With DFT-PBEsol, we obtain for Ti5Co6Ni(001) (Immm, #71) (thickness t = 17.8 Å) a surface energy γ of 2.41 J/m². With HSEsol, we obtain for HfTa4Ir5(110) (P4/mmm, #123) (thickness t = 6.1 Å) (remark: doubtful: it includes the strain energy of another functional's geometry) a surface energy γ of 3.12 J/m².